Simulation summary

Formula	System	Method	Volume of the solid at the calculated melting point from ab initio molecular dynamics [Å^3/atom]
scheelite-type CaZnF$_{4}$	temperature: melting, phases: both	ab initio molecular dynamics (r²SCAN, at a learned potential's melting point)	13.30